Computed values

1. zincite (OZn), nitrogen interstitial defect (Nᵢ), charge +2, spin 1/2, about Cs symmetry, nucleus: Zn with 3 O at 1.89 to 1.96 Å and 1 N at 1.97 Å, 1.97 Å from the atom with the most spin: HSE06 (remark: this charge is never the stable one) ⁶⁷Zn quadrupolar coupling constant CQ 27.6 MHz, asymmetry of the EFG tensor 0.35, ∫(ρ↑ − ρ↓) dV over the atom's Voronoi cell 0.000 electrons, spin-up minus spin-down s occupation in the atom's PAW sphere -0.004 electrons, atomic p spin population ρp (PAW sphere) -0.006 electrons, d-projected spin magnetization within the atom's PAW sphere 0.006 electrons